With MACE-MPA-0 (machine-learned potential), we obtain for La$_5$CoSn in P4/mmm a lowest zone-centre optic mode frequency (negative when imaginary) of 32.23 cm-1. With EAM (force field), we obtain for AlW7 in P4/mmm a lowest zone-centre optic mode frequency (negative when imaginary) of 118.5 cm-1. With SevenNet-l3i5 (machine-learned potential), we obtain for Ta$_3$Co$_4$Ge$_4$ in Immm a lowest zone-centre optic mode frequency (negative when imaginary) of 47.75 cm-1. With SevenNet-0 (machine-learned potential), we obtain for TlAlF$_6$ in R-3 a lowest zone-centre optic mode frequency (negative when imaginary) of 116.3 cm-1. With EAM (force field), we obtain for Fe$_2$CoPd in P-6m2 a lowest zone-centre optic mode frequency (negative when imaginary) of 68.80 cm-1. Calculations on HgMn$_2$GeO$_6$ in R3 with PET-OMat-S (machine-learned potential) yield a lowest zone-centre optic mode frequency (negative when imaginary) of 65.86 cm-1. With PET-MAD-S 1.6+D3(BJ) (machine-learned potential), we obtain for RbPbBi in P6$_3$mc a lowest zone-centre optic mode frequency (negative when imaginary) of 29.30 cm-1. With DFT-HSE06, we obtain for Sr$_2$RhPt$_3$Si$_4$ in P-4m2 a lowest zone-centre optic mode frequency (negative when imaginary) of 72.67 cm-1. With MACE-MPA-0 (machine-learned potential), we obtain for Sc$_3$S$_4$ in I-43d a lowest zone-centre optic mode frequency (negative when imaginary) of 49.03 cm-1. With DFT-HSE06, we obtain for SrCd$_2$Au$_2$Al$_2$ in R-3m a lowest zone-centre optic mode frequency (negative when imaginary) of 47.01 cm-1. Calculations on MgPb$_3$SnSe$_5$ in R3m with MACE-MPA-0 (machine-learned potential) yield a lowest zone-centre optic mode frequency (negative when imaginary) of 30.30 cm-1. Calculations on Li$_2$PbGeSe$_4$ in I-42m with DFT-PBEsol yield a lowest zone-centre optic mode frequency (negative when imaginary) of 18.59 cm-1, a relative permittivity ε$_r$ (electronic contribution, averaged over directions) of 9.981 and a directionally averaged long-wavelength refractive index of 3.159. As measured, unstrained CdSiO3 (orthorhombic) has a refractive index of 1.739 (at 589 nm, single value listed). Calculations on CdSiO3 in P21/c (+2% uniaxial strain along [010], other dimensions held) with DFT-PBEsol yield a lowest zone-centre optic mode frequency (negative when imaginary) of 30.77 cm-1, a relative permittivity ε$_r$ (electronic contribution, averaged over directions) of 3.423 and a directionally averaged long-wavelength refractive index of 1.850. With PET-OMat-S (machine-learned potential), we obtain for CaYLi$_2$Pb$_2$ in P-3m1 a lowest zone-centre optic mode frequency (negative when imaginary) of 65.76 cm-1. With rVV10, we obtain for Cu$_2$HfTe$_3$ in P2$_1$/m a lowest zone-centre optic mode frequency (negative when imaginary) of 35.22 cm-1. Calculations on Li$_2$MgCdSb$_2$ in P-4m2 with MACE-MPA-0+D3(BJ) (machine-learned potential) yield a lowest zone-centre optic mode frequency (negative when imaginary) of 47.45 cm-1. Calculations on NaBiSTe in R3m with DFT-PBEsol yield a lowest zone-centre optic mode frequency (negative when imaginary) of 81.07 cm-1, a relative permittivity ε$_r$ (electronic contribution, averaged over directions) of 11.56 and a directionally averaged long-wavelength refractive index of 3.400. Calculations on K2HfTaO6 in P4/mmm with MACE-MPA-0 (machine-learned potential) yield a lowest zone-centre optic mode frequency (negative when imaginary) of -56.72 cm-1. With SevenNet-l3i5 (machine-learned potential), we obtain for Mn$_4$S$_3$Se in P3m1 a lowest zone-centre optic mode frequency (negative when imaginary) of 38.15 cm-1. Calculations on Zr$_7$W$_6$O$_{30}$ in P3 (constrained to the Ti$_7$W$_6$O$_{30}$ lattice) with DFT-PBEsol yield a lowest zone-centre optic mode frequency (negative when imaginary) of 44.57 cm-1. With rVV10, we obtain for C2H7N3O2 in P-1 (at 2 GPa) a lowest zone-centre optic mode frequency (negative when imaginary) of 80.61 cm-1. With PET-OMat-S (machine-learned potential), we obtain for Li3RhH6 in C2/m a lowest zone-centre optic mode frequency (negative when imaginary) of 136.2 cm-1. Calculations on Ta$_6$VCrMn$_8$ in I4/mmm with DFT-HSE06 yield a lowest zone-centre optic mode frequency (negative when imaginary) of 75.85 cm-1. With CHGNet 0.3.0 (machine-learned potential), we obtain for RuBi$_6$O$_{12}$ in R-3 a lowest zone-centre optic mode frequency (negative when imaginary) of -65.63 cm-1. Calculations on Cd$_3$In in Pm-3m (+2.4% (001) biaxial strain, out-of-plane dimension fixed) with DFT-PBEsol yield a lowest zone-centre optic mode frequency (negative when imaginary) of 51.48 cm-1. With DFT-PBEsol, we obtain for Mg$_2$HgSnSe$_4$ in Pmm2 a lowest zone-centre optic mode frequency (negative when imaginary) of 34.61 cm-1. Calculations on TiFeCoIn in F-43m with DFT-PBEsol yield a lowest zone-centre optic mode frequency (negative when imaginary) of 229.3 cm-1. Calculations on Pb$_3$Sn$_3$Se$_2$Te$_4$ in C2/m with PET-MAD-S 1.6 (machine-learned potential) yield a lowest zone-centre optic mode frequency (negative when imaginary) of 15.72 cm-1. With MACE-MPA-0 (machine-learned potential), we obtain for lithium gallium oxide in P6$_3$/mmc a lowest zone-centre optic mode frequency (negative when imaginary) of -196.0 cm-1. With SevenNet-0 (machine-learned potential), we obtain for BaSrSn$_2$H$_{12}$ in R-3m a lowest zone-centre optic mode frequency (negative when imaginary) of 65.00 cm-1. Calculations on BaFe$_2$Si in P6$_3$/mmc with DFT-r2SCAN (remark: doubtful) yield a lowest zone-centre optic mode frequency (negative when imaginary) of 32.15 cm-1. Calculations on CdZn$_3$S$_3$Se in P3m1 with PET-OMAD-S (machine-learned potential) yield a lowest zone-centre optic mode frequency (negative when imaginary) of 35.59 cm-1.